DFT results

We ran golden rule with model ε(q) on k·p from HSE with spin-orbit coupling, exact exchange interpolated by composition on GaIn3As3P at −1.8% strain and found that its log10 of the direct electron-electron-hole Auger recombination coefficient is -29.80 cm⁶/s and its log₁₀ C_hhe (direct) is -28.23 cm⁶/s.

We ran DFT (r2SCAN) on Ge: germanium with 4 O and 1 Sn added, and 1 Ge removed, structure 1abbd4 and found that its ΔE vs. initial structure is -0.66 eV.

We ran r2SCAN+rVV10 on RbPbBr3 in Cmcm and found that its magnetic moment per atom is 0.00 μ_B/atom.

We ran VASP (PBE) on the Ag(100) surface at 230 K under an incident Ag flux of 0.05 ML/s and found that its activation energy for step descent is 0.585 eV, its log₁₀ of the nucleation density in islands/cm² is 12.88, its uncovered fraction of the seed surface after depositing 1 ML is 30.3 % and its atoms embedded in the seed layer by exchange is 0.0 %.

We ran DFT (r2SCAN) on GaN: the GaN(10−10) surface with 2 O and 1 H added, and 1 N removed, structure faf0c5 and found that its ΔE vs. initial structure is -0.49 eV.

We ran DFT (r2SCAN) on Pt6ThB2 in P6/mmm, no. 191 and found that its magnetic moment per atom is 0.00 μ_B/atom.

We ran LDA against the same mixture on MgLa2BaO5 in I4/mcm, no. 140 (compare: mixture) and found that its formation energy with respect to competing phases (LDA) is 22 meV atom⁻¹.

When LaSeBr in R-3m, no. 166 is calculated with r2SCAN+rVV10, the magnetic moment per atom is 0.00 μ_B/atom.

We ran our DFT code (rVV10) on Zn-based ZIF bearing F at ring positions 2, 4 and 5 and found that its ε_static is 1.97, its density ρ is 1.19 g cm⁻³ and its largest pore cavity diameter d_LCD is 11.9 Å.

We ran DFT (r2SCAN) on Be5Sc (11-21) in P6/mmm, no. 191 and found that its surface energy γ is 2.38 J m⁻².

We ran DFT (r2SCAN) on TlPd6Sr2 (100) in C2/m, no. 12 and found that its WF is 3.56 eV.

We ran hybrid DFT (HSE06) on AlKTe2 in I4/mcm, no. 140 and found that its calculated direct band gap is 2.54 eV.

We ran r2SCAN+rVV10 on InOCl (indium oxychloride) in Pmmn, no. 59 and found that its density ρ is 4.75 g cm⁻³, its formation energy with respect to competing phases is -5 meV atom⁻¹ and its atomization energy per atom is 3.98 eV/atom. When InOCl (Pmmn) is measured, the density is 4.64 g/cm³.

When MgV2O6 (magnesium metavanadate) in C2/m, no. 12 is calculated with PBE0, the heat of formation is -2.55 eV/atom. In the lab, MgV2O6 (C2/m) shows a formation enthalpy of -526.19 kcal/mol (298 K).

When CdYCsSe3 in Cmcm, no. 63 is calculated with DFT (r2SCAN), the heat of formation is -1.61 eV/atom.

We ran DFT (r2SCAN) on Be2SiO4 (beryllium silicate) in I-4, no. 82 and found that its r2SCAN-calculated ε_inf is 2.83.